{"compound": "rhombohedral Y₆IrO₁₂", "space_group": "R-3", "system": "(0001) surface plane", "method": "r2SCAN", "IP [eV]": 5.77}